With r2SCAN ΔSCF, we obtain for a Ta atom (bonded to 6 N at 2.15 to 2.27 Å and 1 Ta at 2.85 Å; 4.3 Å into the electrode from the electrode's outer plane) in a stack of TaN(001)/a-HfO2/TaN(001) stack (remark: atoms' shifts narrowly missed their lab check; one small model of the interface) a ΔBE (Ta 4f, Fermi-referenced solid minus vacuum-referenced TaF5 gas) of -11.82 eV and a Ta 4f core-level shift relative to the mean binding energy inside the electrode of -0.06 eV.